Computed values

formula & system & functional & remark & log10(k1/s⁻¹), forward step, T = 200 °C & log10(k1/s⁻¹), forward step, T = 300 °C & log10(k1/s⁻¹), forward step, T = 400 °C & log10(k_rev/s⁻¹) at 300 °C, per site at unit coverages & log10 γ at 300 °C, γ = reaction probability per gas-surface collision \\
\hline
the reaction Ru(CH2CHCHCH2)(PhEt)* → Ru(CH2CHCHCH)(PhEt)* + H* on Ru(0001) & PhEt: ethylbenzene & harmonic transition-state theory on optB88-vdW//rev-vdW-DF2 & the same calculation in rev-vdW-DF2 missed its lab check on barriers & 7.7 & 8.5 & 9.1 & 0.2 & 0.0 \\